DFT results

Crystal, Space group, Functional, Remark, Result
Cu2CdSiTe3S, Cm, HSE06, -, theoretical band-gap energy 1.36 eV
tetragonal MnPd₅, P4/mmm, MACE-MPA-0 (machine-learned potential), not the ground state; without LO-TO splitting, maximum zone-center phonon frequency (no LO-TO splitting) 228 cm⁻¹